Computed values

We ran PBEsol+DMFT on MnNb₃Se₆ (#182) and found that its largest lasting moment of a d shell in the paramagnet is 4.223 μB and its largest instantaneous moment of a d shell is 4.290 μB.

We ran PBEsol on Zn₃Hg₂Se₂Te₃ (#160) and found that its shear modulus (Hill average) is 19.67 GPa, its Young's modulus (Hill average) is 52.25 GPa, its elastic constant C11 is 81.27 GPa, its elastic constant C12 is 36.92 GPa, its elastic constant C13 is 32.57 GPa and its elastic constant C33 is 89.50 GPa.

We ran r2SCAN on a substitutional tantalum impurity at the lead site in rock-salt lead telluride (#225) (1 in 16) (remark: doubtful) and found that its substitution energy is 2.98 eV.

We ran r²SCAN+rVV10 on a substitutional iridium impurity at the zirconium site in scheelite-type zirconium silicate (1 in 8) and found that its net spin moment of the cell is 1 μB and its largest spin moment on one atom is 0.555 μB.

When the (10-11) facet of ZnMn₂O₆ (#162) (11.9 Å film) is calculated with r2SCAN, the surface energy is 0.60 J/m2.

When the (110) facet of Ga₅Mg (#12) (7.3 Å film) is calculated with PBEsol, the work function is 3.97 eV.

We ran HSE06 on the (100) facet of Co₂La₃Si₂N₃ (#139) (3.8 Å film) (remark: doubtful) and found that its density of states within about 0.2 eV of the Fermi level is 0.229 states/eV per atom.

We ran PBEsol on RhTeS2 (R-3m) and found that its volume is 20.6 Å³/atom.